First-principles data

crystal	symmetry	case	theory	remark	result
2H-BaNiO3	P63/mmc, no. 194	-1.5% isotropic strain within the (10-10) plane	HSE12s	-	computed minimum direct energy gap 3.491 eV
ordered Mg0.25Hg0.25Zn0.5S	R3m, no. 160	-	DFT-PBEsol	doubtful	static εr 10
ordered AgGaSe0.5S0.5Te	C2, no. 5	-0.5% isotropic strain within the (001) plane	DFT-PBEsol	-	strain energy 0.288 meV/atom; mean in-plane normal stress in the tension-positive convention -0.357 GPa
HgAs2	P-3m1, no. 164	-	RPA@r²SCAN	doubtful: it includes the strain energy of another functional's geometry	enthalpy of formation 0.1 eV/atom
ordered In0.25Ga0.25Al0.5Sb0.75As0.25	Cm, no. 8	-	DFT-PBEsol	-	calculated density 6.143 g cm⁻³; average nearest-neighbor distance ⟨dNN⟩ 2.732 angstrom; lattice parameter a 13.94 angstrom; unit-cell edge length b 3.870 angstrom; unit-cell parameter c 6.951 angstrom; conventional unit cell angle β 101.9 degrees
ScTlS2	R-3m, no. 166	-	RPA@r²SCAN	-	enthalpy of formation -1.7 eV/atom
K2Cd2OSe2	C2/m	-3% biaxial strain in the (010) plane	SevenNet-0 (machine-learned potential)	without LO-TO splitting	highest optical phonon frequency at Γ 505 cm^-1
Au2Al2S3Se	C2	on the lattice of Ag2Al2S3Se	M06-SX	-	computed minimum direct energy gap 3.338 eV
NaCu3S2	P-3m1, no. 164	-	DFT (r2SCAN)	-	computed energy band gap 1.0 eV
ordered PtS1.5Te0.5	P3m1, no. 156	+3% isotropic strain within the (0001) plane	LDA+SOC	-	density of states within about 0.2 eV of the Fermi energy 0.302 states/eV per atom
Li2MgC2O6	R-3m, no. 166	-	MACE-MPA-0 (machine-learned potential)	without LO-TO splitting	highest optical phonon frequency at Γ 1413 cm^-1
CoPt2NiSi2	R3m	-0.75% biaxial strain in the (0001) plane	SevenNet-0 (machine-learned potential)	doubtful: it relaxed to a cell whose proportions differ from the given one's by over 8%	strain energy 0.924 meV/atom; mean in-plane normal stress in the tension-positive convention -1.292 GPa
ordered Na0.5Li1.5SnO3	P1, no. 1	-	hybrid DFT (HSE06)	doubtful: it includes the strain energy of another functional's geometry	formation energy referenced to the C2/c phases of Na2SnO3 and Li2SnO3 20.01 meV/atom
V2NiPd5	I4/mmm, no. 139	-	PBEsol+DMFT	-	largest persistent d-electron local moment in the paramagnet 1.694 Bohr magnetons; maximum equal-time d-shell moment 2.432 Bohr magnetons; quasiparticle mass renormalisation 2.574
HfTiWCu	Imm2, no. 44	-	DFT (r2SCAN)	-	density of states within about 0.4 eV of the Fermi energy 0.709 states/eV per atom; maximum zone-centre phonon frequency ω_max of the modelled cell 249.7 cm^-1
ordered AgCuAl2.5In1.5	Fmm2, no. 42	-	hybrid DFT (HSE06)	-	bulk modulus B 72 GPa
Ga4AlInAs2Sb4	C2	-	DFT (r2SCAN)	-	average distance from Al to its 4 nearest neighbors 2.574 angstrom; average distance from In to its 4 nearest neighbors 2.719 angstrom
HfRu2Si2	I4/mmm, no. 139	at the lattice parameters of HfNi2Si2	DFT (r2SCAN)	-	average nearest-neighbor distance ⟨dNN⟩ 2.363 angstrom; average distance from the Ru site to its 4 nearest neighbors 2.272 angstrom
Hf2Zr2O	P4/mmm, no. 123	-	BEEF-vdW	-	mean atomic volume 19 Å3/atom
Cd5MgS4Se2	P-3m1, no. 164	-	DFT-PBEsol	-	lowest q = 0 optical phonon frequency ν_opt (minus sign if imaginary) 35.14 cm^-1
antiperovskite Mn4N	Pm-3m, no. 221	uniaxially strained by +1% along [001]	hybrid DFT (HSE06)	without LO-TO splitting	highest optical phonon frequency at Γ 561 cm^-1
V6RuCo	Pm-3	-	DFT-PBEsol	-	bulk modulus B 235 GPa
Sn2Bi2TeS4	Cm, no. 8	-	DFT (r2SCAN)	-	me* 0.28 m_0
Ta2Nb4AsP5	Cm, no. 8	-	vdW-DF3-opt2	doubtful: it includes the strain energy of another functional's geometry	enthalpy of formation -1.0 eV/atom
Rb3ClI2	P-3m1	-	DFT (r2SCAN)	without LO-TO splitting	highest optical phonon frequency at Γ 123 cm^-1
Cu2HgSnSe3Te	Cm, no. 8	-0.5% isotropic strain within the (010) plane	HISS+SOC	doubtful	computed energy band gap 0.5 eV
CsAuSe2O8	P-1, no. 2	-	DFT-PBEsol	doubtful	me* 3.29 m_0
MgMnC2O6	R-3, no. 148	-0.5% isotropic strain within the (10-10) plane	DFT-PBEsol	without LO-TO splitting	highest optical phonon frequency at Γ 1427 cm^-1
Ge3P4	P-43m, no. 215	-	MACE-MPA-0 (machine-learned potential)	-	enthalpy of formation 0.0 eV/atom
Ga7NSb6	I-4m2, no. 119	at the lattice parameters of Ga7NAs6	PET-OMAD-S (machine-learned potential)	without LO-TO splitting	highest optical phonon frequency at Γ 431 cm^-1
HgPbSe2	P-4m2, no. 115	-	hybrid DFT (HSE06)	-	lattice parameter a 4.570 angstrom; unit-cell parameter c 6.625 angstrom; calculated density 6.789 g cm⁻³; average nearest-neighbor distance ⟨dNN⟩ 2.765 angstrom; distance from selenium to the closest atom in its first coordination shell 2.702 angstrom; d_max from Se to its first coordination shell 2.953 angstrom
Pb3In2O5Se	P4/mmm, no. 123	-	mTASK	-	me* 0.23 m_0